crystal & space group & case & functional & remark & result \\
\hline
B1 magnesium monoxide & - & P replacing O, total magnetization (μB): 2 for q = +1, 1 for q = 0 & HISS & - & mass-weighted displacement ΔQ between charge states +1 and 0 1.53 amu^½ Å; peak atomic displacement for the +1/0 charge-state pair 0.13 angstrom \\
the gas-phase dissociation Sn(OH)(Me-amd) → Sn(Me-amd) + OH & - & Me-amd: N,N'-dimethylacetamidinato & r²SCAN-D4//ωB97X-D3(BJ) & not checked against measurements & dissociation energy at 0 K 3.83 eV \\
amorphous Al2O3 with 7.2 OH per nm² & - & C atom (in CH3; bonded to 3 H, and to Al of the surface) of reacted InMe3 (split into C2H6In (on O) and CH3 (on Al)), coverage 0.90 per nm² & PBEsol ΔSCF on r²SCAN+rVV10 geometries & its lab check passed, but had no case like this; one small patch, and a learned potential made the glass; the surface is metastable, as it has a lower form; other products may be lower & C 1s BE (vs. E$_{vac}$ of the adsorbate-free surface, one-point calibration to experiment) 287.93 eV \\
monoclinic hafnium(IV) oxide & P2$_{1}$/c, #14 & defect pair of S replacing O and an O monovacancy, charge 0, on the O site with 3 Hf at 2.04 to 2.14 Å, atom: O with 4 Hf at 2.09 to 2.25 Å, 3.1 Å from the defect & PBEsol ΔSCF on r²SCAN geometries & such values missed their lab check & O 1s core-level shift relative to the same site in the perfect crystal 0.22 eV; O 1s BE shift referenced to the mean over O sites in the pristine host 0.46 eV \\
alpha-gallium mononitride & - & Ga antisite on the N site, charge +2, spin 1, about C3v symmetry, nucleus: N with 4 Ga at 1.91 to 1.96 Å, 3.28 Å from the atom with the most spin, mean of 6 alike & PBEsol on HSE06 geometries & - & ¹⁴N isotropic hyperfine coupling constant 6.79 MHz; axial part b of the ¹⁴N hyperfine interaction (A∥ = a$_{iso}$ + 2b) 1.95 MHz; ¹⁴N nuclear quadrupole coupling constant 0.47 MHz; Voronoi atomic spin population ρ 0.078 electrons \\
otherwise adsorbate-free AlN(10-10) surface & - & reaction Cl* + H* → HCl(g) (recombinative desorption) at two bonded surface atoms (Al-Cl and N-H), 1.23 nm² slab cell & r²SCAN+rVV10 & not checked against measurements & ΔE$_{rxn}$ (separated products) 3.51 eV \\
Os (osmium) & P6$_{3}$/mmc, #194 & free-standing 0.41 nm thick (11-20) film, 3 ML thick & PBEsol on rescaled r²SCAN geometries & not checked against measurements & energy ΔE above the bulk crystalline phase (T = 0 K) 1.770 eV/atom; energy relative to bulk, normalised to the nominal surface area (T = 0 K) 4.18 J/m2 \\
SrTiO$_{3}$ with the perovskite structure & - & (110) film clamped to the lattice of SrVO3, space group Imm2, pseudocubic axes a ≤ b, single domain at 0 K and fixed strain & r²SCAN+rVV10 with PBEsol's Born charges and ε∞ & this method missed its lab check; functionals disagree on whether it's polar; seems to include a switch that may be irreversible; the cell is polar, so this may be a frozen ferroelectric's response; r2SCAN+rVV10 missed a lab check of how strain shifts anatase's soft mode; omits the quantum motion that keeps real SrTiO3 non-polar & induced out-of-plane polarisation at a field of 1 MV/cm, in the softer sense 27.07 μC cm⁻²; dielectric energy storage density under 1 MV/cm perpendicular to the film for the softer field sign 5.84 J/cm³ \\
a free-standing (100) film of 6 cation layers cut from rutile (P42/mnm) TiO2 & - & 2×2 cell, with 1 H2O taken up on each face per 54 Å² cell & r²SCAN on r²SCAN+rVV10 geometries & the same calculation in r2SCAN+rVV10 missed its lab check & specific surface energy (mean of both faces, relative to the crystal and free H2O at 0 K) 0.58 J/m2; reaction energy per H$_{2}$O taken up by the bare film (negative if exothermic) -1.155 eV \\
originally adsorbate-free (111) facet of bixbyite In$_{2}$O$_{3}$ after an uptake of 5.1 HCl per nm² & - & lateral cell area of 1.78 nm² & r²SCAN+rVV10 & a rebuilt layer, which a real surface needn't reach; from a provisional projection & mean ICOHP in the starting surface of the indium–oxygen back bonds that remain intact, surface In subsequently bonded to 1 added Cl -3.71 eV; average In-O back-bond ICOHP after surface modification (unbroken bonds, surface In with 1 added Cl) -3.44 eV \\
benzene adsorbed on 4H-SiC(0001), with one OH on each top Si atom & - & coverage 1.02 per nm², intact & rev-vdW-DF2//r²SCAN+rVV10 & not checked against measurements; an idealized termination & energy of adsorption, negative when adsorption is favorable -0.38 eV \\
Si$_{3}$Ge (P-4m2) with a substitutional B concentration of 2.5×10²⁰/cm³ (0.694% of Si lattice sites) & - & ordered alloy, periodic array of neutral dopants, site beside 4 Si, at the undoped r2SCAN lattice, site symmetry -42m, no spin-orbit coupling & LAK on r²SCAN geometries & the same calculation in HSE06 missed its lab check; another form is close in energy, and other methods may prefer it & calculated doped-minus-undoped band gap difference using the host-like band edges -0.024 eV \\
the gas-phase dissociative electron attachment e⁻ + SnH2F → SnH2⁻ + F & - & - & PBE0-D3(BJ)//ωB97X-D3(BJ) & not checked against measurements & thermochemical threshold E$_{th}$(0 K) 2.61 eV \\
substitutional I on one Si site 6.1 Å below the Si-terminated CoSi$_{2}$(111) surface & - & - & rev-vdW-DF2 & this method missed its lab check on pure metals; the thin clean slab is slightly more stable with its upper planes slid & I_Si defect formation energy with chemical potentials fixed by gas-phase HI minus ½ H$_{2}$ for I and the elemental solid for Si 3.29 eV \\
wurtzite zinc monoxide & P6$_{3}$mc, #186 & Na replacing Zn, q = -1, defect density 1×10²⁰ cm⁻³, without phonon-carrier scattering, orientational average & PBEsol (partly with r²SCAN force constants) + T-matrix and Boltzmann transport & the same calculation in r2SCAN missed its lab check on dopants that give free carriers; the defect's scattering is probably a little low & phonon thermal conductivity at 200 K 60.5 W/m·K; phonon thermal conductivity at 400 K 27.9 W/m·K; phonon thermal conductivity at 600 K 17.2 W/m·K \\
the reaction Zn(C2H5)2F* → Zn(C2H5)F* + C2H5* on W(110) & - & - & r²SCAN+rVV10//rev-vdW-DF2 & the same calculation in rev-vdW-DF2 missed its lab check; an adsorbate has partly split & activation energy from the adsorbed reactant 0.09 eV \\
InGaZnO$_{4}$ with an amorphous structure & - & O atom (bonded to 1 In, 1 Ga and 1 Zn at 1.84 to 2.01 Å), no defects, quench #4 & r²SCAN with semicore states & such values missed their lab check; a learned potential made the glass & C_Q(¹⁷O) 4.89 MHz \\
abstraction reaction SiH$_{3}$N(CH$_{3}$)$_{2}$ + NH$_{2}$ → SiH$_{2}$N(CH$_{3}$)$_{2}$ + NH$_{3}$ in the gas phase & - & - & ωB97X-D3(BJ) & - & entropy of activation at 298 K and 1 bar (doublet pathway, from separated reactants) -130.4 J/(mol K); zero-point vibrational energy contribution to the enthalpy of activation from separated reactants along the doublet path 1.8 kJ mol⁻¹ \\
gas-phase reaction Ga(nPr)Cl2 → GaCl2 + nPr & - & - & a collision-limit estimate on ωB97M-V//PBE0-D3(BJ) & not checked against measurements & maximum possible log10 k∞ at 200 °C, k∞ in s⁻¹ -13.8; maximum possible log10 k∞ at 300 °C, k∞ in s⁻¹ -7.9; maximum possible log10 k∞ at 400 °C, k∞ in s⁻¹ -3.8 \\
2H-WSe2 & P63/mmc & In on W's site & r²SCAN+rVV10 with HSE06 band edges & this method missed its lab check & most positive stable charge state 0.00 e; lowest thermodynamically stable charge state -2 e \\
a-SiC:H with 42 at.% H (modeled as Si$_{40}$C$_{44}$H$_{60}$) & - & reaction Si-CH3 + H2 → Si-H + CH4 of one molecule with one Si-CH3 bond, at one 1.88 Å bond picked for a low transition state and for a low product, with the attacked Si bonded to 2 C and 2 Si, and the leaving C to 3 H and 1 Si at angles of 108°, 109° and 114° to the bond, in the product & r²SCAN+rVV10 & the glass is a bond-switching model & distance between the attacked Si and the attacking H of the molecule 1.49 angstrom \\
CH$_{2}$CHCH$_{2}$O on Cu(111) & - & - & rev-vdW-DF2 & - & minimum bond length from adsorbed-species oxygen to surface copper 2.01 angstrom; d$_{max}$(C-H) within the adsorbate 1.10 angstrom; d$_{max}$(C-C) within the adsorbate 1.50 angstrom; d_C–O of the adsorbed species 1.44 angstrom \\
loss of one F atom from adsorbed Al(C$_{2}$H$_{5}$)F$_{2}$ to the Al/Ir-terminated IrAl(110) surface, leaving Al(C$_{2}$H$_{5}$)F* and F* & - & - & optB88-vdW//rev-vdW-DF2 & this method puts whole depositions too far uphill & reaction energy E$_{rxn}$, non-interacting separate adsorbates 0.70 eV \\
amorphous In-Ga-Zn oxide (In:Ga:Zn = 2:1:1) & - & O atom (bonded to 3 Ga and 1 Zn; to 2 Ga and 1 Zn without the defect; 2.48 Å from the defect) at an O vacancy holding two H (charge 0; as two H on metals; the missing O was bonded to 1 In, 1 Ga and 2 Zn; nearest metals In at 1.9 Å, Ga at 2.0 Å, Zn at 2.1 Å, Zn at 2.2 Å and Zn at 3.6 Å) & r²SCAN & such values missed their lab check; a learned potential made the glass & C_Q(¹⁷O) 3.81 MHz; electric field gradient asymmetry parameter 0.55 \\